Computed values

Task: estimate the HSE06 (relaxed in HSE06) result for amorphous indium gallium zinc oxide (In:Ga:Zn = 1:1:4 in atomic ratio) with interstitial hydrogen (156-atom cell, configuration 6, Fermi energy at the conduction band edge, ½H<sub>2</sub> reference) (remark: a learned potential made the glass; not checked against measurements).
Answer: defect formation energy at the lowest-energy site, q = +1 -0.96 eV, most-stable-site formation energy (charge -1, only hydridic H counted at -1) 0.61 eV and defect formation energy at the lowest-energy site (q = -1, OH beside two trapped electrons) 0.40 eV